[r2SCAN] Rh [R3m]: surface energy weighted by Wulff facet area fractions = 1.81 J m⁻², percentage of total facet area from the dominant form in the equilibrium morphology = 41 %, particle flatness (Wulff model) = 1.78, elongation of the equilibrium crystal habit = 1, formation energy at a particle size of 5 nm = 0.311 eV/atom
[r2SCAN] RaBe13 [Fm-3c], face: (1 0 0): surface energy weighted by Wulff facet area fractions = 1.12 J m⁻², percentage of total facet area from the dominant form in the equilibrium morphology = 79 %, particle flatness (Wulff model) = 1, elongation of the equilibrium crystal habit = 1, sphericity (Wulff construction) = 0.88, formation energy at a particle size of 5 nm = 0.228 eV/atom
[r2SCAN] SrSc2W4Sb [Cmcm]: surface energy weighted by Wulff facet area fractions = 0.81 J m⁻², percentage of total facet area from the dominant form in the equilibrium morphology = 68 %, particle flatness (Wulff model) = 4.34, elongation of the equilibrium crystal habit = 1.01, sphericity (Wulff construction) = 0.66, formation energy at a particle size of 5 nm = -0.097 eV/atom
[r2SCAN] Nb₆Ca₅RbO₁₉ [Pmc2₁]: surface energy weighted by Wulff facet area fractions = 0.54 J m⁻², percentage of total facet area from the dominant form in the equilibrium morphology = 69 %, particle flatness (Wulff model) = 4.35, elongation of the equilibrium crystal habit = 1.02, sphericity (Wulff construction) = 0.65, formation energy at a particle size of 5 nm = -2.987 eV/atom